{"formula": "C16H12I2", "sg": "No. 166", "xc": "r²SCAN+rVV10", "second-order elastic constant C11 [GPa]": 17.0, "second-order elastic constant C12 [GPa]": 4.9, "second-order elastic constant C13 [GPa]": 9.7, "second-order elastic constant C33 [GPa]": 34.9, "second-order elastic constant C44 [GPa]": 12.0, "second-order elastic constant C14 [GPa]": 1.0}